Computed values

- Nb2Pt3 (I4/mmm), using the Hf2Pt3 cell parameters: r2SCAN density of electronic states g(E) within roughly 0.2 eV on either side of the Fermi level 0.967 states/eV per atom
- CaAu3B (P-6m2): HSE06 density of electronic states g(E) within roughly 0.2 eV on either side of the Fermi level 0.243 states/eV per atom
- Ta2NbGa2 (P4/mbm), on the lattice of Ta2NbSi2: r2SCAN density of electronic states g(E) within roughly 0.2 eV on either side of the Fermi level 0.330 states/eV per atom
- WVS3Te (P3m1): r2SCAN density of electronic states g(E) within roughly 0.2 eV on either side of the Fermi level 0.258 states/eV per atom, spin polarisation near the Fermi level -18.40 %, maximum local spin moment 1.089 μ_B